Formula, Symmetry, System, Functional, Remark, Defect formation enthalpy with the Fermi energy at midgap [eV]
beta-zinc pyrophosphate, No. 12, "substitutional copper impurity at the zinc site (Cu_Zn), at the allowed chemical potentials that minimize its formation energy", r2SCAN with HSE06 band edges, -, 0.05
Ba₄Ti₃O₁₀, No. 42, "substitutional lanthanum impurity at the barium site (La_Ba), 8c site (0, 0.07, 0), most favorable growth conditions for this defect", r2SCAN with HSE06 band edges, further charges may be stable, -1.47
Ga2GeO5, Cmcm, "interstitial Ga, in the growth that favours it most", r2SCAN with HSE06 band edges, -, -0.41
PTO (PbTiO₃), No. 15, "substitutional bismuth impurity at the lead site (Bi_Pb), at the allowed chemical potentials that minimize its formation energy", r2SCAN with HSE06 band edges, further charges may be stable, -0.16
K₂Zr(BO₃)₂, No. 166, "potassium on the zirconium site (K_Zr), at the allowed chemical potentials that minimize its formation energy", r2SCAN with HSE06 band edges, further charges may be stable, 1.30
monoclinic aluminum niobate, -, "substitutional tungsten impurity at the niobium site (W_Nb), at the allowed chemical potentials that minimize its formation energy", r2SCAN with HSE06 band edges, further charges may be stable, -0.82
rutile SnO2, P42/mnm, "interstitial Cu, in the growth that favours it most", r2SCAN with HSE06 band edges, -, 0.52
MgCdO₂, No. 8, "substitutional chlorine impurity at the oxygen site (Cl_O), Wyckoff position 2a at (0.31, 0, 0.46), chemical potentials most favourable to the defect", r2SCAN with HSE06 band edges, further charges may be stable, -0.32
Ba₂GaNbO₆, No. 225, "oxygen vacancy (V_O), at the allowed chemical potentials that minimize its formation energy", r2SCAN with HSE06 band edges, -, 0.03
Zn₂WO₄, No. 15, "substitutional nitrogen impurity at the oxygen site (N_O), 8f (0.15, 0.29, 0.68), growth conditions giving the lowest defect formation energy", r2SCAN with HSE06 band edges, -, 0.46
pseudobrookite-type aluminum titanate, -, "substitutional silicon impurity at the aluminum site (Si_Al), at the allowed chemical potentials that minimize its formation energy", r2SCAN with HSE06 band edges, further charges may be stable, -0.61
calcium ferrite-type magnesium aluminate, No. 62, "substitutional silicon impurity at the aluminum site (Si_Al), 4c site (0.09, 0.25, 0.9), most favorable growth conditions for this defect", r2SCAN with HSE06 band edges, -, 0.39
Ba2ScO3F, I4mm, "Cl on O's site, site 2a at 0 0 0.48, in the growth that favours it most", r2SCAN with HSE06 band edges, further charges may be stable, 0.02
Hf₇TiO₁₆, No. 1, "titanium interstitial (Tiᵢ), at the allowed chemical potentials that minimize its formation energy", r2SCAN with HSE06 band edges, further charges may be stable, -0.45
Cs₅BiMo₄O₁₆, No. 15, "substitutional tin impurity at the bismuth site (Sn_Bi), at the allowed chemical potentials that minimize its formation energy", r2SCAN with HSE06 band edges, -, -0.11
Ruddlesden-Popper strontium orthotitanate, No. 139, "titanium on the strontium site (Ti_Sr), at the allowed chemical potentials that minimize its formation energy", r2SCAN with HSE06 band edges, further charges may be stable, -1.56